rev-vdW-DF2 predicts that the dissociation of adsorbed Al(C2H5)2(acac) into adsorbed Al(C2H5)2 and adsorbed acac on Al/Ni-terminated NiAl(110) (acac: acetylacetonate) (remark: this method puts whole depositions too far uphill) has an energy change of the surface reaction, each species adsorbed on its own of 0.45 eV. RPBE//rev-vdW-DF2 gives the elementary step Al(C2H5)2* + RuCl2(CO)3* → Al(C2H5)2Cl* + RuCl(CO)3* on Al-terminated RuAl(100) (remark: this method puts whole depositions too far uphill) an energy change of the surface reaction, each species adsorbed on its own of -0.85 eV. HSE06-D3(BJ)//r2SCAN+rVV10 gives the etch step H(g) → H (on its neighbour Ge), with the surface's Si-Ge parted (the first reaction of H• near the Si-Ge back bond of (*Ge)2(*GeH)SiH; Ge in place of three of the site's Si neighbours) on Si(100)-(2×1), with one H on each dimer atom (1.18 nm² cell) (remark: not checked against measurements) an energy of reaction, separated reactants to product of -0.83 eV. rev-vdW-DF2//r2SCAN+rVV10 predicts that the reaction Ru(chd)(CO)2* + H2 → Ru(chd)(CO)(H2)* + CO (with the co-reactant's H-H bond parted) on amorphous SiO2 with 4.1 OH per nm², carrying the product of Ru(chd)(CO)3 → Ru(chd)(CO)2* + CO (1.45 nm² supercell) (remark: not checked against measurements; one patch of a glass that a learned potential made; the precursor's own reaction is doubtful; the slab has a lower form) has an E(adsorbed products) − E(separated reactants) of 1.22 eV, an energy of the separated products relative to the separated reactants of 1.32 eV and a reaction energy for desorption of the gaseous product of 0.10 eV.